DFT results

RPBE//rev-vdW-DF2 predicts that Mo(OH)Cl₃* dissociation to MoOCl₃* + H* at the (110) surface of molybdenum has an activation barrier relative to the adsorbed reactant of 1.05 eV.
RPBE//rev-vdW-DF2 predicts that the reaction Ru(EtCp)(dmpd)* → Ru(CH3C(CH)CHC(CH2)CH3)(EtCp)* + H* on Ru(0001) precovered with 1.3 (EtCp) per nm² (1.59 nm² cell, dmpd: 2,4-dimethylpentadienyl) (remark: the barrier may be too high, as the path starts above the reactants' lowest state; the reactant is unbound in this method, so this means little) has an activation barrier relative to the adsorbed reactant of 1.65 eV.
optB88-vdW//rev-vdW-DF2 predicts that AlHF* dissociation to AlF* + H* at the (111) surface of rhodium (remark: the same calculation in rev-vdW-DF2 missed its lab check; a bond is so stretched that an adsorbate may be little more than its pieces) has an activation barrier relative to the adsorbed reactant of 0.03 eV.
rev-vdW-DF2 predicts that the reaction Ti(CH3CH(CH3)O)2N* → Ti(CH3CH(CH3)O)2* + N* on N/Ti-terminated TiN(100) (remark: this method missed its lab check) has an activation barrier relative to the adsorbed reactant of 2.68 eV.
RPBE//rev-vdW-DF2 predicts that CH₂_ads → CH_ads + H_ads on silicon-terminated TaSi₂(101̄2) (remark: the surface itself rearranges) has an activation barrier relative to the adsorbed reactant of 0.54 eV.
RPBE//rev-vdW-DF2 predicts that the reaction Al(CH3CH(CH2)CH3)2Cl* → Al(CH3CH(CH2)CH3)2* + Cl* on Al-terminated θ-CuAl2(001) has an activation barrier relative to the adsorbed reactant of 0.28 eV and a TS energy vs. gas-phase reactant of -0.01 eV.
optB88-vdW//rev-vdW-DF2 predicts that the surface step CH₃OH(ads) → CH₃(ads) + OH(ads) on CsCl-structured RuSi(110) with mixed Ru/Si termination (remark: the same calculation in rev-vdW-DF2 missed its lab check) has an activation barrier relative to the adsorbed reactant of 1.30 eV and a TS energy vs. gas-phase reactant of 0.69 eV.
optB88-vdW//rev-vdW-DF2 gives the reaction CoO(Cp)* → Co(Cp)* + O* on Co(0001) (remark: the same calculation in rev-vdW-DF2 missed its lab check; the barrier may be too low, as DFT didn't follow the whole path; the barrier may be far too high, as the path may not begin at the reactant's lowest pose) an activation barrier relative to the adsorbed reactant of 0.88 eV.
r2SCAN+rVV10//rev-vdW-DF2 gives the reaction Ir(EtCp)(cod)* → Ir(cyclo[CCH2CH2CHCHCH2CH2CH])(EtCp)* + H* on Ir(211) (cod: 1,5-cyclooctadiene) (remark: the same calculation in rev-vdW-DF2 missed its lab check) an activation barrier relative to the adsorbed reactant of 0.27 eV and a TS energy vs. gas-phase reactant of -4.87 eV.
optB88-vdW//rev-vdW-DF2 gives the reaction SiCl2I2* → SiCl2I* + I* on Si-terminated ZrSi2(021) (axes c < a < b) (remark: the same calculation in rev-vdW-DF2 missed its lab check; the saddle is mainly another motion than the bond's breaking; the top lies below the separated reactants or products) an activation barrier relative to the adsorbed reactant of -0.07 eV and a TS energy vs. gas-phase reactant of -0.85 eV.
RPBE//rev-vdW-DF2 gives the dissociation of adsorbed CNH₂ to adsorbed NH₂ and C on the Si termination of PtSi(011) (cell with b < a < c) (remark: the surface itself rearranges; a much lower path may exist) an activation barrier relative to the adsorbed reactant of 1.87 eV.
optB88-vdW//rev-vdW-DF2 predicts that the reaction SiCl2N(C(CH3)(NCH3))(CH3)* → Me-amd* + SiCl2* on Sc/Si-terminated ScSi(010) (axes c < a < b) (Me-amd: N,N'-dimethylacetamidinate) (remark: the same calculation in rev-vdW-DF2 missed its lab check; the program warned about an electronic state; further bonds break past the saddle) has an activation barrier relative to the adsorbed reactant of 0.18 eV.